Computed values

HSE06 on r2SCAN geometries predicts that a Ga atom (neighbours O at 1.83, 1.84 and 1.86 Å; H at 1.60 Å; nearest metal Zn at 2.87 Å; 1.6 Å from the defect) at an O vacancy holding one H (charge +1; as H on metal; the missing O was bonded to 1 In, 1 Ga and 1 Zn; nearest metals Ga at 1.7 Å, Zn at 2.1 Å, In at 2.3 Å, Zn at 2.8 Å and Zn at 3.0 Å) in amorphous form of InGaZnO$_{4}$ (remark: such values missed their lab check; a learned potential made the glass) has a C_Q(⁷¹Ga) of -10.8 MHz and an electric field gradient asymmetry parameter of 0.80.